Computed values

When HfZr5Si4 in P4/m, #83 is calculated with DFT (r2SCAN) (remark: metallic, and in good metals electrons carry most of the heat), the K/μ is 1.44, the speed of sound (longitudinal) is 6.36 km s⁻¹, the transverse acoustic velocity is 3.82 km s⁻¹, the mean sound speed is 4.23 km s⁻¹, the ΘD is 475 K and the glass limit of κ_lat is 1.1 W/(m·K).

When Fe3Co3Ge2 in Pmmm is calculated with DFT (r2SCAN), the DOS at the Fermi level is 0.30 per eV per atom.

When Y4AuGa12 in Im-3m, #229 is calculated with DFT (r2SCAN), the imaginary dielectric function ε2 (interband only) at 3 eV is 15 and the imaginary dielectric function ε2 (interband only) at 5 eV is 7.5.

We ran DFT (r2SCAN) on Ba2Lu2O5 in Ima2, #46 and found that its incompressibility is 98 GPa.